## SnF3 in R-3
r2SCAN+rVV10 results
density: 4.63 g/cm³
energy above competing phases: 37 meV/atom
cohesive energy: 4.14 eV/atom

## Cs2BiH in Cmcm, orthorhombic
DFT (r2SCAN) results
density: 4.73 g/cm³
energy above competing phases: -4 meV/atom

## ScNi4In in F-43m, cubic
DFT (r2SCAN) results
density: 8.22 g/cm³
energy above competing phases: -54 meV/atom
cohesive energy: 4.56 eV/atom
states at Fermi level: 0.74 per eV per atom

## Ta3O7F in Pmma, orthorhombic
r2SCAN+rVV10 results
density: 7.68 g/cm³
energy above competing phases: 42 meV/atom
cohesive energy: 7.33 eV/atom

## Al2ZrTe4Br2 in P-3m1, trigonal
r2SCAN+D4 results
density: 4.55 g/cm³
energy above competing phases: 10 meV/atom

## CsRb2I6Br in Cm, monoclinic
r2SCAN+rVV10 results
density: 4.33 g/cm³
energy above competing phases: 62 meV/atom
cohesive energy: 2.34 eV/atom

## KAgTe2 in P4/mbm, tetragonal
DFT (r2SCAN) results
density: 4.89 g/cm³
energy above competing phases: 89 meV/atom
cohesive energy: 2.57 eV/atom

## MoO2F2 in Cc, monoclinic
DFT (r2SCAN) results
density: 3.61 g/cm³
cohesive energy: 5.01 eV/atom
measured: MoO2F2 (phase not stated): density = 3.494 g/cm³ (298 K)

## Cs2TlIrCl6 in Fm-3m
DFT (PBEsol) results
density: 4.93 g/cm³

## SrAu4Zn in Cmmm, orthorhombic
r2SCAN+rVV10 results
density: 12.86 g/cm³
energy above competing phases: 0 meV/atom
cohesive energy: 3.65 eV/atom
states at Fermi level: 0.36 per eV per atom

## NaSnIBr2 in Cc, monoclinic
r2SCAN+rVV10 results
density: 4.05 g/cm³
energy above competing phases: 61 meV/atom
cohesive energy: 2.88 eV/atom

## BaRh2GeAs in I4mm
DFT (r2SCAN) results
density: 7.53 g/cm³
energy above competing phases: -13 meV/atom
cohesive energy: 4.83 eV/atom
states at Fermi level: 0.44 per eV per atom

## CsAgO in Cmcm, orthorhombic
r2SCAN+rVV10 results
density: 4.92 g/cm³
energy above competing phases: 49 meV/atom
cohesive energy: 3.10 eV/atom
measured: CsAgO (KAgO type, I-4): density = 5.26 g/cm³ (X-ray density)

## LiZr2N3 in Immm, orthorhombic
DFT (r2SCAN) results
density: 5.47 g/cm³
cohesive energy: 6.26 eV/atom

## SrB2S4 in I422, tetragonal
DFT (r2SCAN) results
density: 2.88 g/cm³
energy above competing phases: -17 meV/atom
cohesive energy: 4.81 eV/atom

## SrCd4 in I4/mmm, tetragonal
DFT (r2SCAN) results
density: 6.67 g/cm³
energy above competing phases: 15 meV/atom
cohesive energy: 1.49 eV/atom
states at Fermi level: 0.55 per eV per atom